DFT results

crystal & symmetry & system & method & remark & result \\
\hline
3C-SiC & F-43m, No. 216 & Sc dopant on a C site & r2SCAN with HSE06 band edges + a hydrogenic model with r2SCAN's band mass & less sure for a partly filled d or f shell; this method missed its lab check & E(+/0) - E_VBM 2.19 eV; E_CBM - E(+/0) 0.04 eV \\
amorphous Si3N4 with 4.3 NH2 and 4.3 NH per 100 Å² of surface & - & RuO4 adsorbed on a full inhibitor layer of HCOOH (bound by HCOOH + NH2* → CHO2* + NH3; 4.3 per nm²), 1.16 nm² periodic slab model & transition-state theory on HSE06-D3(BJ)//r2SCAN+rVV10 & not checked against measurements; one patch of a glass that a learned potential made; the slab has a lower form; with estimated vibrations & Arrhenius activation energy of molecular desorption at 250 °C 0.40 eV; lg(k_des/s⁻¹), molecular desorption, T = 150 °C 10.6; lg(k_des/s⁻¹), molecular desorption, T = 250 °C 11.5; lg(k_des/s⁻¹), molecular desorption, T = 350 °C 12.1 \\
the reaction Mo(CH2CHCH2)Cp(CO)2* → Mo(CH2CHCH)Cp(CO)2* + H* on Mo(110) precovered with 1.7 (Cp) per nm² & - & 1.75 nm² cell & harmonic transition-state theory on r2SCAN+rVV10//rev-vdW-DF2 & the same calculation in rev-vdW-DF2 missed its lab check on clean surfaces' barriers; an adsorbed state may be short-lived; no saddle, as the path falls straight to the products; may be too fast, as any rise to the separated fragments isn't counted & lg(k_fwd/s⁻¹) at 200 °C 12.0; lg(k_fwd/s⁻¹) at 300 °C 12.2; lg(k_fwd/s⁻¹) at 400 °C 12.4 \\
S-Al2CuMg & - & single-crystalline, (010) top surface, in-plane current with I ⟂ [100], specularity parameter p = 0 at all surfaces & r2SCAN + a Boltzmann size-effect model & not checked against measurements; its bulk resistivity comes from a calculation that missed its lab check & film resistivity ρ at t = 5 nm, T = 295 K 11.3 μΩ cm; film resistivity ρ at t = 10 nm, T = 295 K 8.53 μΩ cm; film resistivity ρ at t = 20 nm, T = 295 K 6.91 μΩ cm \\
bare α-Al2O3 (0001) substrate & - & surface Al atom (bonded to 3 O, and to N of the adsorbate; 0.1 Å above the adsorbate-free surface's top heavy atom) beside intact adsorbed NF3, adsorbate coverage of 0.73 per nm² & HSE06 ΔSCF on r2SCAN+rVV10 geometries & its lab check passed, but had no case like this; its calibration, in a metal, may not carry over; at best metastable, as a reacted form is lower & Al 2p3/2 binding energy (referenced to the vacuum level of the adsorbate-free surface, calibrated to one measured line) 78.81 eV \\
perovskite BaTiO3 with 4 Ti replaced by Sn in a supercell of 8 formula units & - & one SQS supercell, zero stress, Cc symmetry, apc ≤ bpc ≤ cpc & PBEsol & the same calculation in r2SCAN+rVV10 missed its lab check; the cell is polar, so this may be a frozen ferroelectric's response & soft phonon frequency for polarization along a 95 cm^-1; frequency of the b-polarised soft phonon 208 cm^-1; ω_soft (E ∥ c) 208 cm^-1; a-axis soft-mode contribution normalized to the a-axis ionic dielectric constant 0.11; relative contribution of the soft mode to the lattice dielectric constant along b 0.13; soft-mode share of the c-axis lattice permittivity 0.13 \\
heavily boron-doped 4H-SiC (P6_3mc) with 1.56% silicon-site substitution (7.6×10²⁰ cm⁻³) & - & ordered neutral h-site dopants, 4 C neighbors, undoped-host lattice (r2SCAN), site sym. 3m, w/o SOC & HSE06 on r2SCAN geometries & not checked against measurements; another form is close in energy, and other methods may prefer it & relative band velocity at EF (doped/undoped, with the dopant-array band-folding correction) 1.04; retained spectral weight (unfolded band, Fermi surface) 88 %; B contribution to the band at the Fermi level 1.5 %; percentage contribution of the replaced atom to the undoped band at the Fermi level 0.4 % \\
aqueous reaction CH3C(O)OOH + SiF3(Si(SiH3)3) → CH3COOH + SiF3(OSi(SiH3)3) & - & undissociated solutes at 1 mol L⁻¹ in pure water, no explicit solvent molecules & LC-ωPBE-D3(BJ)/SMD//B3LYP-D4 & checked against only a few measurements & change in Gibbs energy on reaction at 25 °C -491.9 kJ mol⁻¹ \\
bare (10-10)-oriented GaN substrate & - & etch step NF3(g) → 3 F (each on 1 Ga) + N (on 1 N), which frees N2 (NF3 breaking its N-F bond), lateral cell size: 0.99 nm² & HSE06-D3(BJ)//r2SCAN+rVV10 & not checked against measurements & energy barrier from the adsorbed reactants to the transition state 0.41 eV; ΔE‡ measured from the separated reactants 0.09 eV; backward barrier 8.15 eV; overall Ea (max. rise from any state to a later state) 0.41 eV \\
ZnO & P63mc & slip by 1/3[-12-10] on (10-10), between atomic planes 1.85 Å apart, under 2% tensile biaxial strain in the plane & r2SCAN & - & magnitude of the slip displacement vector 3.300 Å \\
an isolated pair of neutral Hf and Ir atoms & - & lowest electronic state found, relative to the separate atoms & scalar-relativistic Hartree-Fock & not checked against measurements & interaction potential at an internuclear distance of 1 Å 274.3 eV \\
P42/nmc-phase ZrO2 whose cation sites are 3.12% Ca and whose O sites are 1.56% vacant, the vacancies compensating the dopant & - & epitaxially strained to the (111) plane of the polar phase at +2% biaxial strain, in its own lowest-energy orientation, single Zr31CaO63 SQS & LDA & not checked against measurements; the tetragonal cell is distorted, and is tetragonal only on average & shortest axis of the pseudocubic unit cell 5.079 Å; intermediate pseudocubic lattice parameter 5.079 Å; longest edge of the pseudocubic cell 5.168 Å \\